Task: estimate the LDA result for a two-dimensional (2D) nanosheet of ordered In₀.₅Ga₀.₅S in #160 (4 layers).
Answer: directional harmonic mean hole mass ⟨1/mh*⟩⁻¹ 3.022 m₀

Q: What does PBE0@PBE give for cesium palladium chloride (Cs₂PdCl₄) in #123 (remark: doubtful)?
A: The theoretical largest Eg near the Fermi energy is 4.072 eV.